LaRuSn$_2$ (space group P2$_1$/m) by r2SCAN meta-GGA → reflectance at a wavelength of 450 nm 42 %, reflectance at a wavelength of 550 nm 47 %, reflectance at a wavelength of 633 nm 45 %, reflectance at a wavelength of 650 nm 44 %
Nb$_6$IrSb (space group Pm$\bar{3}$) by r2SCAN meta-GGA → reflectance at a wavelength of 450 nm 64 %, reflectance at a wavelength of 550 nm 63 %, reflectance at a wavelength of 633 nm 67 %, reflectance at a wavelength of 650 nm 68 %
Mg8Pd2Sn3 (space group Cmmm) by r2SCAN meta-GGA → reflectance at a wavelength of 450 nm 66 %, reflectance at a wavelength of 550 nm 69 %, reflectance at a wavelength of 633 nm 70 %, reflectance at a wavelength of 650 nm 70 %
BaPdSi$_2$ (space group Pmmn) by r2SCAN meta-GGA → reflectance at a wavelength of 450 nm 41 %, reflectance at a wavelength of 550 nm 41 %, reflectance at a wavelength of 633 nm 41 %, reflectance at a wavelength of 650 nm 41 %
Ta$_5$MnFe$_4$ (space group P4/mmm) by r2SCAN meta-GGA → reflectance at a wavelength of 450 nm 55 %, reflectance at a wavelength of 550 nm 55 %, reflectance at a wavelength of 633 nm 54 %, reflectance at a wavelength of 650 nm 54 %
NbCo$_4$Au (space group F$\bar{4}$3m) by r2SCAN meta-GGA → reflectance at a wavelength of 450 nm 59 %, reflectance at a wavelength of 550 nm 55 %, reflectance at a wavelength of 633 nm 59 %, reflectance at a wavelength of 650 nm 60 %
La$_2$ScRh$_3$Sb$_4$ (space group P$\bar{4}$m2) by r2SCAN meta-GGA → reflectance at a wavelength of 450 nm 41 %, reflectance at a wavelength of 550 nm 43 %, reflectance at a wavelength of 633 nm 43 %, reflectance at a wavelength of 650 nm 43 %
Ba$_2$PdBi$_3$ (space group Pmm2) by r2SCAN+rVV10 → reflectance at a wavelength of 450 nm 45 %, reflectance at a wavelength of 550 nm 46 %, reflectance at a wavelength of 633 nm 45 %, reflectance at a wavelength of 650 nm 45 %
Nb$_3$WMo$_4$ (space group P4/mmm) by r2SCAN meta-GGA → reflectance at a wavelength of 450 nm 58 %, reflectance at a wavelength of 550 nm 53 %, reflectance at a wavelength of 633 nm 57 %, reflectance at a wavelength of 650 nm 59 %
Ba$_2$CoPtN (space group P4/mmm) by r2SCAN meta-GGA → reflectance at a wavelength of 450 nm 43 %, reflectance at a wavelength of 550 nm 44 %, reflectance at a wavelength of 633 nm 45 %, reflectance at a wavelength of 650 nm 45 %
Ta$_2$Mn$_3$Al (space group P6$_3$/mmc) by r2SCAN meta-GGA → reflectance at a wavelength of 450 nm 53 %, reflectance at a wavelength of 550 nm 55 %, reflectance at a wavelength of 633 nm 59 %, reflectance at a wavelength of 650 nm 59 %
BaCa2LaPd (space group P4/mmm) by r2SCAN meta-GGA → reflectance at a wavelength of 450 nm 48 %, reflectance at a wavelength of 550 nm 57 %, reflectance at a wavelength of 633 nm 55 %, reflectance at a wavelength of 650 nm 54 %
LaMgFeAl2 (space group P4/mmm) by r2SCAN meta-GGA → reflectance at a wavelength of 450 nm 46 %, reflectance at a wavelength of 550 nm 49 %, reflectance at a wavelength of 633 nm 45 %, reflectance at a wavelength of 650 nm 45 %
Tm$_3$Cu$_4$Ge$_4$ (space group Immm) by r2SCAN meta-GGA → reflectance at a wavelength of 450 nm 47 %, reflectance at a wavelength of 550 nm 45 %, reflectance at a wavelength of 633 nm 48 %, reflectance at a wavelength of 650 nm 50 %
MoRhPt$_6$ (space group C2/m) by r2SCAN meta-GGA → reflectance at a wavelength of 450 nm 70 %, reflectance at a wavelength of 550 nm 74 %, reflectance at a wavelength of 633 nm 76 %, reflectance at a wavelength of 650 nm 76 %
Ti$_6$GeN (space group R$\bar{3}$m) by r2SCAN meta-GGA → reflectance at a wavelength of 450 nm 54 %, reflectance at a wavelength of 550 nm 61 %, reflectance at a wavelength of 633 nm 56 %, reflectance at a wavelength of 650 nm 55 %